Formula & Case & Method & Remark & avg. ΔBE(In 3d) (16 sites, vs. mean In BE of the defect-free film) [eV] & Lowest of 16 site-resolved indium 3d binding-energy shifts, with the indium mean in the defect-free film taken as zero [eV] & In 3d core-level shift (CLS) from the mean In 3d BE of the defect-free film, maximum across 16 sites [eV] & In 3d binding energy shift scatter (1σ, 16 sites) [eV] & Mean shift in In 3d core-electron binding energy (ΔCEBE) across the 10 sites whose first coordination shell is 5 O, measured from the In average in the defect-free film [eV] & Mean shift in In 3d core-electron binding energy (ΔCEBE) across the 6 sites whose first coordination shell is 6 O, measured from the In average in the defect-free film [eV] \\
\hline
amorphous InGaZnO4 (cooled at 270 K/ps) & random atom, defect-free & r2SCAN ΔSCF & not checked against measurements; a learned potential made the glass & 0.09 & -0.25 & 0.55 & 0.23 & 0.18 & -0.08 \\